We ran r²SCAN on Mg2Au4ZnIn (space group R-3m) and found that its interband ε2 (0.5 eV) is 66, its interband ε2 (0.75 eV) is 47, its interband ε2 (1 eV) is 26, its interband ε2 (1.25 eV) is 23, its interband ε2 (1.5 eV) is 28 and its interband ε2 (2 eV) is 24.

We ran r²SCAN on AuGa (space group I4/mcm, #140) and found that its interband ε2 (0.5 eV) is 48, its interband ε2 (0.75 eV) is 28, its interband ε2 (1 eV) is 18, its interband ε2 (1.25 eV) is 17, its interband ε2 (1.5 eV) is 22 and its interband ε2 (2 eV) is 25.

When Ca2PtZn4Ga3 (space group P-4m2, #115) is calculated with r²SCAN, the interband ε2 (0.5 eV) is 80, the interband ε2 (0.75 eV) is 58, the interband ε2 (1 eV) is 37, the interband ε2 (1.25 eV) is 25, the interband ε2 (1.5 eV) is 21 and the interband ε2 (2 eV) is 16.

When TaV2Mo6 (space group P-1, #2) is calculated with r²SCAN, the interband ε2 (3 eV) is 23 and the interband ε2 (5 eV) is 16.

We ran r²SCAN on CsCl-type ZrRh and found that its interband ε2 (0.5 eV) is 26, its interband ε2 (0.75 eV) is 24, its interband ε2 (1 eV) is 25, its interband ε2 (1.25 eV) is 15, its interband ε2 (1.5 eV) is 9.3 and its interband ε2 (2 eV) is 8.8.

We ran r²SCAN on TbAuIn (space group P-62m, #189) and found that its interband ε2 (0.5 eV) is 11, its interband ε2 (0.75 eV) is 10, its interband ε2 (1 eV) is 34, its interband ε2 (1.25 eV) is 44, its interband ε2 (1.5 eV) is 36 and its interband ε2 (2 eV) is 22.

We ran r²SCAN on Y3Mg2Au3Cd (space group Amm2, #38) and found that its interband ε2 (3 eV) is 7.6 and its interband ε2 (5 eV) is 6.8.

We ran r²SCAN on ScCu5In7 (space group Imm2, #44) and found that its interband ε2 (0.5 eV) is 68, its interband ε2 (0.75 eV) is 42, its interband ε2 (1 eV) is 37, its interband ε2 (1.25 eV) is 45, its interband ε2 (1.5 eV) is 48 and its interband ε2 (2 eV) is 41.

When Hf2Ni2Al (space group Cmmm, #65) is calculated with r²SCAN, the interband ε2 (3 eV) is 15 and the interband ε2 (5 eV) is 8.9.

When AuGe3Te4 (space group Amm2, #38) is calculated with r2SCAN+rVV10, the interband ε2 (3 eV) is 14 and the interband ε2 (5 eV) is 2.5.

When ScTiP (space group P4/nmm) is calculated with r²SCAN, the interband ε2 (0.5 eV) is 36, the interband ε2 (0.75 eV) is 24, the interband ε2 (1 eV) is 26, the interband ε2 (1.25 eV) is 24, the interband ε2 (1.5 eV) is 20 and the interband ε2 (2 eV) is 13.

When La3RhZn (space group C2/m, #12) is calculated with r²SCAN, the interband ε2 (3 eV) is 11 and the interband ε2 (5 eV) is 6.8.

When Au3Ge4 (space group C2/m, #12) is calculated with r²SCAN, the interband ε2 (3 eV) is 12 and the interband ε2 (5 eV) is 5.9.

We ran r²SCAN on NiSnSb (space group Pmn21, #31) and found that its interband ε2 (3 eV) is 21 and its interband ε2 (5 eV) is 7.6.

When RuRh6Ga (space group P4/mmm, #123) is calculated with r²SCAN, the interband ε2 (0.5 eV) is 122, the interband ε2 (0.75 eV) is 98, the interband ε2 (1 eV) is 88, the interband ε2 (1.25 eV) is 89, the interband ε2 (1.5 eV) is 75 and the interband ε2 (2 eV) is 39.

When Ba2RuPtP (space group P4/nmm) is calculated with r2SCAN+rVV10, the interband ε2 (3 eV) is 12 and the interband ε2 (5 eV) is 7.0.

We ran r²SCAN on SrNiIn (space group Pnma, #62) and found that its interband ε2 (3 eV) is 8.2 and its interband ε2 (5 eV) is 3.5.

When Y2AuSi (space group P21/m, #11) is calculated with r²SCAN, the interband ε2 (0.5 eV) is 36, the interband ε2 (0.75 eV) is 16, the interband ε2 (1 eV) is 17, the interband ε2 (1.25 eV) is 17, the interband ε2 (1.5 eV) is 22 and the interband ε2 (2 eV) is 16.

We ran r²SCAN on Cu2AuAl2 (space group C2/m, #12) and found that its interband ε2 (0.5 eV) is 23, its interband ε2 (0.75 eV) is 43, its interband ε2 (1 eV) is 64, its interband ε2 (1.25 eV) is 40, its interband ε2 (1.5 eV) is 30 and its interband ε2 (2 eV) is 19.

When YScCu2 (space group P4/mmm, #123) is calculated with r²SCAN, the interband ε2 (0.5 eV) is 56, the interband ε2 (0.75 eV) is 53, the interband ε2 (1 eV) is 25, the interband ε2 (1.25 eV) is 11, the interband ε2 (1.5 eV) is 7.3 and the interband ε2 (2 eV) is 7.1.

We ran r²SCAN on Sc2HfZrP4 (space group P2/m, #10) and found that its interband ε2 (3 eV) is 11 and its interband ε2 (5 eV) is 9.8.

When ordered ScTe0.5Se0.5 (space group R-3m, #166) is calculated with r²SCAN, the interband ε2 (0.5 eV) is 54, the interband ε2 (0.75 eV) is 16, the interband ε2 (1 eV) is 10, the interband ε2 (1.25 eV) is 12, the interband ε2 (1.5 eV) is 18 and the interband ε2 (2 eV) is 6.4.

We ran r2SCAN+rVV10 on Y8SiTe3S3 (space group R-3m, #166) and found that its interband ε2 (0.5 eV) is 46, its interband ε2 (0.75 eV) is 24, its interband ε2 (1 eV) is 16, its interband ε2 (1.25 eV) is 12, its interband ε2 (1.5 eV) is 8.4 and its interband ε2 (2 eV) is 10.

We ran r²SCAN on Y2Au6Zn (space group P-3m1, #164) and found that its interband ε2 (0.5 eV) is 84, its interband ε2 (0.75 eV) is 72, its interband ε2 (1 eV) is 44, its interband ε2 (1.25 eV) is 31, its interband ε2 (1.5 eV) is 24 and its interband ε2 (2 eV) is 13.

We ran r²SCAN on BaSrZn (space group I4mm, #107) and found that its interband ε2 (0.5 eV) is 40, its interband ε2 (0.75 eV) is 44, its interband ε2 (1 eV) is 27, its interband ε2 (1.25 eV) is 18, its interband ε2 (1.5 eV) is 14 and its interband ε2 (2 eV) is 11.

We ran r²SCAN on V2Mo6Al (space group C2/m, #12) and found that its interband ε2 (3 eV) is 26 and its interband ε2 (5 eV) is 14.

We ran r²SCAN on Ba2CaMg3Sn4 (space group P-4m2, #115) and found that its interband ε2 (3 eV) is 15 and its interband ε2 (5 eV) is 4.4.

When Sr2AlRhO6 (space group Fm-3m, #225) is calculated with r²SCAN, the interband ε2 (0.5 eV) is 1.6, the interband ε2 (0.75 eV) is 29, the interband ε2 (1 eV) is 4.6, the interband ε2 (1.25 eV) is 0.62, the interband ε2 (1.5 eV) is 1.2 and the interband ε2 (2 eV) is 2.7.

When Zr2PtP (space group P21/m, #11) is calculated with r²SCAN, the interband ε2 (3 eV) is 16 and the interband ε2 (5 eV) is 11.

When Ti5Fe3 (space group P4/mmm, #123) is calculated with r²SCAN, the interband ε2 (3 eV) is 26 and the interband ε2 (5 eV) is 11.

When CaIrGe (space group P4/nmm, #129) is calculated with r²SCAN, the interband ε2 (0.5 eV) is 10, the interband ε2 (0.75 eV) is 3.3, the interband ε2 (1 eV) is 6.8, the interband ε2 (1.25 eV) is 16, the interband ε2 (1.5 eV) is 21 and the interband ε2 (2 eV) is 15.

We ran r²SCAN on LaNiGa (space group Pnma, #62) and found that its interband ε2 (0.5 eV) is 71, its interband ε2 (0.75 eV) is 45, its interband ε2 (1 eV) is 35, its interband ε2 (1.25 eV) is 21, its interband ε2 (1.5 eV) is 20 and its interband ε2 (2 eV) is 22.